Simulation summary

single gas-phase pair of neutral Nb and In atoms, spin-polarized (unrestricted), lowest state found
functional: scalar-relativistic r2SCAN
net number of unpaired electrons at 0.35 Å: 4
net number of unpaired electrons at 0.5 Å: 6
net number of unpaired electrons at 0.6 Å: 2
net number of unpaired electrons at 0.7 Å: 2
net number of unpaired electrons at 0.8 Å: 2
net number of unpaired electrons at 0.9 Å: 2

an isolated pair of neutral Kr and Xe atoms, lowest electronic state found, spin-unrestricted
functional: scalar-relativistic r2SCAN
net number of unpaired electrons at 1.3 Å: 2
net number of unpaired electrons at 1.4 Å: 0.00
net number of unpaired electrons at 1.5 Å: 0.00
net number of unpaired electrons at 1.6 Å: 0.00
net number of unpaired electrons at 1.8 Å: 0.00
net number of unpaired electrons at 2 Å: 0.00

an isolated pair of neutral B and Mo atoms, lowest electronic state found, spin-unrestricted
functional: scalar-relativistic r2SCAN
remark: spin-contaminated, so the true ground state's may differ
net number of unpaired electrons at 1.5 Å: 1

single gas-phase pair of neutral Zr and La atoms, spin-polarized (unrestricted), lowest state found
functional: scalar-relativistic r2SCAN
net number of unpaired electrons at 0.35 Å: 1
net number of unpaired electrons at 0.4 Å: 1
net number of unpaired electrons at 0.45 Å: 3
net number of unpaired electrons at 0.5 Å: 3
net number of unpaired electrons at 0.6 Å: 1
net number of unpaired electrons at 0.7 Å: 3

single gas-phase pair of neutral H and Mn atoms, spin-polarized (unrestricted), lowest state found
functional: scalar-relativistic r2SCAN
net number of unpaired electrons at 1.2 Å: 4

single gas-phase pair of neutral Zr and I atoms, spin-polarized (unrestricted), lowest state found
functional: scalar-relativistic MP2
remark: less sure, as one determinant describes the pair poorly; unlike r2SCAN's
net number of unpaired electrons at 2.2 Å: 3

an isolated pair of neutral As and Te atoms, lowest electronic state found, spin-unrestricted
functional: scalar-relativistic LDA
remark: unlike r2SCAN's
net number of unpaired electrons at 0.7 Å: 1

single gas-phase pair of neutral Nb and Sb atoms, spin-polarized (unrestricted), lowest state found
functional: scalar-relativistic Hartree-Fock
remark: unlike r2SCAN's
net number of unpaired electrons at 0.35 Å: 4
net number of unpaired electrons at 0.4 Å: 4
net number of unpaired electrons at 0.45 Å: 4
net number of unpaired electrons at 1.2 Å: 2
net number of unpaired electrons at 1.4 Å: 4
net number of unpaired electrons at 2 Å: 4